Within PET-OMat-S (machine-learned potential), Mg₂Ge₂PSbAs₂ (C2) is found to have a shear modulus (Hill average) of 23.96 GPa, a Young's modulus (Hill average) of 61.90 GPa, a highest zone-centre vibration of the computed cell of 341.2 cm⁻¹, an energy of mixing from Mg2Ge2PAs3 and Mg2Ge2PSb3 in the C2 structure of 4.883 meV/atom, a Poisson's ratio (Hill average) of 0.292 and a longitudinal speed of sound in a polycrystal of 4.560 km/s.

Within r2SCAN, the (001) surface of AgNi₄S₈ (F4̄3m) (4.8 Å thick film) is found to have a density of states within about 0.2 eV of the Fermi level of 0.472 states/eV per atom.

Within GFN1-xTB (tight binding), Pb₅STe₂Se₂ (Imm2) is found to have a highest zone-centre vibration of the computed cell of 260.3 cm⁻¹.

A neutral Ti(Mo) center in MoTi₃Si₄ (Cmc2₁) (32-atom supercell, elemental reference states) was studied in MS-PBEl (remark: doubtful: it includes the strain energy of another functional's geometry), where its formation energy equals -1.16 eV.

Within HSE06, ZnBeTe₂ (Pna2₁) is found to have a computed smallest direct gap of 2.743 eV and a hole mass (harmonic mean over directions) of 0.332 m_e.

A neutral Nᵢ center in Al₆GaAg₂ (C2/m) (supercell size: 27 atoms) was studied in PBEsol, where its density of states within about 0.4 eV of the Fermi level equals 0.374 states/eV per atom.

Within LDA, Ba4In3GaBi4 (P3m1) (remark: doubtful: it includes the strain energy of another functional's geometry) is found to have a formation energy of -0.68 eV/atom.

Cs₂TeI₄ (I4/mmm) was studied in r2SCAN+D3(BJ)-ATM, where its mean electron effective mass equals 0.55 m_e.

HgK₂GeSe₄ (I4̄2m) was studied in PBEsol, where its mean electron effective mass equals 0.41 m_e.

Within r2SCAN, the (110) surface of PdNi3 (P4/mmm) (7.3 Å film) is found to have a density of states within about 0.2 eV of the Fermi level of 1.280 states/eV per atom, a spin polarisation near the Fermi level of -78.11 % and a largest spin moment on one atom of 0.878 μB.

The (010) surface of CuGeSiP₃ (Cm) (7.5 Å thick film) was studied in PBEsol, where its work function equals 5.15 eV.

Within HSE06, a neutral V(C) center (site 2 of 3) in Ti₃Nb₂C₅ (R3̄m) (40-atom supercell, elemental reference states) (remark: doubtful: it includes the strain energy of another functional's geometry) is found to have a formation energy of 0.69 eV.